{"formula": "SnW2TaS8", "sg": "Imm2, No. 44", "case": "neutral interstitial lithium, 24-atom simulation cell", "xc": "r2SCAN+rVV10+SOC", "remark": "doubtful: the cells may differ in a second way, such as a distortion that only some of them made, so their differences needn't come from the stated change", "average DOS within approximately ±0.4 eV of the Fermi level [states/eV per atom]": 0.221}